Simulation summary

Platinum impurity atoms dissolved in trigonal tantalum heminitride (space group P$\bar{3}$1m) (rich limits set by the pure elements or spontaneous vacancies, ignoring other compounds) was studied in PBEsol on r²SCAN geometries (remark: the same calculation in r2SCAN missed its lab check; this route is in doubt), where its activation energy for Ta-vacancy-mediated diffusion at equilibrium under Ta-rich conditions, referenced to the most stable site equals 5.86 eV and its N-rich equilibrium activation enthalpy of diffusion via V_Ta, with its most stable site as the zero of energy equals 4.28 eV. Rhodium impurity atoms dissolved in trigonal ditantalum carbide (space group P$\bar{3}$m1) (rich limits set by the pure elements or spontaneous vacancies, ignoring other compounds) was studied in RPBE on r²SCAN geometries (remark: the same calculation in r2SCAN missed its lab check), where its activation energy for Ta-vacancy-mediated diffusion at equilibrium under Ta-rich conditions, referenced to the most stable site equals 7.70 eV and its C-rich equilibrium activation enthalpy of diffusion via V_Ta, with its most stable site as the zero of energy equals 6.70 eV. Within DFT-r2SCAN, dissolved Co in TaN (space group P-62m) (rich limits set by the pure elements or spontaneous vacancies, ignoring other compounds) (remark: this method missed its lab check; may not be converged with the cell's size; this route is in doubt) is found to have an activation energy for Ta-vacancy-mediated diffusion at equilibrium under Ta-rich conditions, referenced to the most stable site of 6.56 eV and a N-rich equilibrium activation enthalpy of diffusion via V_Ta, with its most stable site as the zero of energy of 3.86 eV.